DFT results

compound & space group & system & method & remark & defect formation energy [eV] \\
\hline
Li$_{4}$Zn$_{4}$As$_{3}$P & P$\bar{4}$3m, No. 215 & neutral lithium-on-zinc antisite defect ($\mathrm{Li_{Zn}}$), 24-atom cell, chemical potentials of the pure elements & PET-OMat-S+D3(BJ) (machine-learned potential) & - & -0.27 \\
spinel Lu$_{2}$CdSe$_{4}$ & - & neutral missing lutetium atom ($\mathrm{v_{Lu}}$), 28-atom cell, chemical potentials of the pure elements & GGA-PBE & doubtful: it includes the strain energy of another functional's geometry & 7.25 \\
cubic perovskite PbSnO$_{3}$ & Pm$\bar{3}$m, No. 221 & neutral missing tin atom ($\mathrm{v_{Sn}}$), 40-atom cell, chemical potentials of the pure elements & PET-OMAD-S (machine-learned potential) & - & 9.35 \\
Pd$_{2}$Si & P31m, No. 157 & neutral hydrogen at an interstitial site ($\mathrm{H_{i}}$), supercell of 27 atoms, under silicon-rich conditions & GGA-PBE & doubtful: it includes the strain energy of another functional's geometry & 0.89 \\